First-principles data

We ran HSE06 + spin-orbit coupling on holes in Ag2In2Se3S [C2] and found that its S (600 K, doping 1e+18 cm⁻³) is 594 μV/K, its S (600 K, doping 1e+19 cm⁻³) is 399 μV/K, its S (600 K, doping 1e+20 cm⁻³) is 226 μV/K and its S (600 K, doping 1e+21 cm⁻³) is 103 μV/K.